4H-CSi, O interstitial defect paired with Sc at the Si position (O_i–Sc_Si), 4H polytype, charge +1, spin 1, on the quasi-cubic site of Si, about C1 symmetry, nucleus: Si with 4 C at 1.83 to 1.88 Å, 1.83 Å from the atom with the most spin, mean of 2 alike by r²SCAN on HSE06 geometries (remark: the ground state is unsure; the isotropic part lacks core polarization) -> isotropic ²⁹Si hyperfine coupling a 13.1 MHz, axial ²⁹Si hyperfine coupling b (A∥ = a + 2b) -0.32 MHz
diamond cubic Si, Pt at a substitutional site paired with Ga at a substitutional site (Pt_Si–Ga_Si), charge 0, spin 1/2, about Cs symmetry, nucleus: Si with 3 Si at 2.34 to 2.36 Å and 1 Pt at 2.35 Å, 2.35 Å from the atom with the most spin by DD-PBE0 on HSE06 geometries (remark: the isotropic part lacks core polarization) -> isotropic ²⁹Si hyperfine coupling a -65.0 MHz, axial ²⁹Si hyperfine coupling b (A∥ = a + 2b) -23.2 MHz